Simulation summary

Formula; Space group; Method; Remark; Result
Tl₃Fr₂Cl₅; C2/m; hybrid DFT (HSE06); -; calculated VBM–CBM gap 3.80 eV
Al₂InY₂; Cmmm; DFT (r2SCAN); -; "real part ε_1 of the complex permittivity for 633 nm light 0.92; imaginary part of the dielectric function at 633 nm 24"
Sr2Ti6O13; C2/m; r2SCAN+U shifted to the HSE06 gap; -; "refractive index at 589 nm in a direction 33° from the a axis 1.41; refractive index n for 589 nm light polarised at 24° to the c axis 2.24; refractive index for 589 nm light polarised parallel to the b-axis 2.34"
MgNi3As2; C2/m; DFT (r2SCAN); -; formation energy -0.30 eV atom⁻¹
NaO3; Imm2; DFT (r2SCAN); -; "average Na Bader charge 0.89 e; average O Bader charge -0.30 e"
Co₃O₂F₄; P2₁; r2SCAN+U; -; "distance between the nearest cobalt and oxygen atoms 1.75 Å; distance between the nearest cobalt and fluorine atoms 1.99 Å"
Pd₂Ni₃La; P6/mmm; DFT (r2SCAN); -; formation energy -0.36 eV atom⁻¹
MnFeIr6; P4/mmm; DFT (r2SCAN); -; "average Mn Bader charge 1.04 e; average Fe Bader charge 0.91 e; average Ir Bader charge -0.32 e"
K₂GeSe₄; P2₁/c; r2SCAN+rVV10; -; "average K Bader charge 0.82 e; average Ge Bader charge 1.00 e; average Se Bader charge -0.66 e"
PdRhY₂; Fm-3m; DFT (r2SCAN); metallic, and in good metals electrons carry most of the heat; "carrier thermal conductivity at 300 K according to the Wiedemann–Franz law 89 W m-1 K-1; ratio of bulk modulus to shear modulus 2.98; longitudinal sound velocity v_L 4.45 km/s; shear sound velocity 2.14 km/s; average sound velocity 2.41 km/s; Debye temperature 261 K; minimal lattice thermal conductivity (k_min) 0.65 W m-1 K-1"
BaMg6Sn4; P-6m2; DFT (r2SCAN); -; "barium 5p occupation number per atom 6.0; E_F-referenced center of mass of the occupied Ba 5p partial DOS -14.34 eV; tin 5s occupation number per atom 1.7; E_F-referenced center of mass of the occupied Sn 5s partial DOS -7.68 eV; tin 5p occupation number per atom 4.1; E_F-referenced center of mass of the occupied Sn 5p partial DOS -2.58 eV"
PtNi₂; I4₁/amd; DFT (r2SCAN); -; m(Pt) 0.35 μB
CsAuTiSe3; C2/m; r2SCAN+rVV10; -; "main component V_zz of the EFG tensor at Cs 4.82 ×10²¹ V/m²; EFG asymmetry parameter η at the Cs site 0.04; magnitude of the Cs quadrupole coupling constant 0.400 MHz; highest-frequency Cs NQR line 0.086 MHz; main component V_zz of the EFG tensor at Ti 2.49 ×10²¹ V/m²; EFG asymmetry parameter η at the Ti site 0.12"
ZnGeO₃; C2/c; DFT (r2SCAN); -; "distance between the nearest germanium and oxygen atoms 1.72 Å; distance between the nearest zinc and oxygen atoms 1.97 Å"
AgCuRhO4; Imma; r2SCAN+U; -; formation energy -0.68 eV atom⁻¹
UIn₃Cl₇; Cm; r2SCAN+U shifted to the HSE06 gap; -; "refractive index approximately perpendicular to (001) at a wavelength of 589 nm 2.03; refractive index at 589 nm in a direction 6° from the a axis 2.14; refractive index for 589 nm light polarised parallel to the b-axis 2.17"
Li2Be2O3; C2/c; r2SCAN shifted to the HSE06 gap; -; "refractive index for 589 nm light polarised parallel to the b-axis 1.65; refractive index n for 589 nm light polarised at 7° to the c axis 1.65; refractive index at 589 nm nearly normal to the bc plane 1.67"
NbLa₃O₇; Cmcm; DFT (r2SCAN); -; "oxygen 2p occupation number per atom 4.8; DOS-weighted average of E − E_VBM over occupied O 2p states -1.67 eV"
HfNb2Mo; P4/mmm; DFT (r2SCAN); -; "magnitude of the Nb quadrupole coupling constant 12.3 MHz; highest-frequency Nb NQR line 2.05 MHz; main component V_zz of the EFG tensor at Mo 0.74 ×10²¹ V/m²; EFG asymmetry parameter η at the Mo site 0.00; magnitude of the Mo quadrupole coupling constant 0.393 MHz; highest-frequency Mo NQR line 0.118 MHz"
AmO₈I₂; P2₁/c; r2SCAN+rVV10 shifted to the HSE06 gap; -; "long-wavelength refractive index 2.09; electronic contribution to the dielectric constant 4.38; refractive index at 589 nm 2.18; Δn(λ → ∞) 0.145; birefringence (λ = 589 nm) 0.181; V-number 15"
PuYbO₄; R-3m; r2SCAN shifted to the HSE06 gap; -; "long-wavelength refractive index 2.31; electronic contribution to the dielectric constant 5.34; refractive index at 589 nm 2.41; Δn(λ → ∞) 0.183; birefringence (λ = 589 nm) 0.199; V-number 18"
Ga₄Ni₃MnY₂; P-4m2; DFT (r2SCAN); -; total magnetic moment per atom 0.00 Bohr magnetons per atom
AgCu₃; P4/nmm; DFT (r2SCAN); -; formation energy 0.08 eV atom⁻¹
HgKCsS₂; Cmme; r2SCAN+rVV10; -; "formation energy relative to the convex hull 51 meV per atom; E_coh per atom 2.69 eV atom⁻¹; volumetric mass density 4.33 g/cm³; heat of formation with spin-orbit effects included -0.986 eV atom⁻¹"
C₂₆H₃₀N₄S₄; P-1; r2SCAN+rVV10 shifted to the HSE06 gap; -; "calculated onset–gap separation (E_onset − E_gap) 0.01 eV; direct-transition absorption onset at α = 10 × 10⁴ cm⁻¹ 2.61 eV; direct absorption coefficient at 589 nm 0.00 per μm; ideal solar cell efficiency for a 0.5 μm thick absorber with direct absorption only 9.3 %"
Pb2HgO2(SO4); P-1; r2SCAN+rVV10; -; calculated minimum vertical band gap in the presence of SOC 3.02 eV
InZn₂Hf₂; Cmmm; DFT (r2SCAN); -; "Hf 5d contribution to N(E_F) in states per eV per Hf atom 0.72; Zn 3d contribution to N(E_F) in states per eV per Zn atom 0.016; In 5s contribution to N(E_F) in states per eV per In atom 0.010; In 5p contribution to N(E_F) in states per eV per In atom 0.18"
Ag₂Pd₅Ti; I4/mmm; DFT (r2SCAN); -; formation energy -0.37 eV atom⁻¹
TlInGa2Cl8; P-3; r2SCAN+rVV10 shifted to the HSE06 gap; -; "refractive index for 589 nm light polarised normal to the c axis 1.85; n (E ∥ c, λ = 589 nm) 1.89"
V₁₀SrO₁₅; Cmce; r2SCAN+U; -; "average Sr Bader charge 1.71 e; average V Bader charge 1.84 e; average O Bader charge -1.34 e"
SnAu₂CuTe₄; I-42m; r2SCAN+rVV10; -; "distance between the nearest copper and tellurium atoms 2.55 Å; distance between the nearest gold and tellurium atoms 2.70 Å; distance between the nearest tin and tellurium atoms 2.81 Å"
MoTaRbO₆; Imma; DFT (r2SCAN); -; "calculated logarithmic volume derivative of the minimum direct bandgap -1.07 eV; hydrostatic bulk modulus 122 GPa"